DFT results

S on 1L 1T-PtS₂ (one adsorbed atom) | r²SCAN+rVV10 (remark: the program warned about an electronic state) | distance to the nearest S atom (at the easiest hop's saddle) 2.16 Å | height above the clean surface's outermost atom (at the easiest hop's saddle) 1.62 Å | Bader charge (at the easiest hop's saddle) -0.06 e | magnitude of its Hirshfeld spin moment (at the easiest hop's saddle) 0.00 μB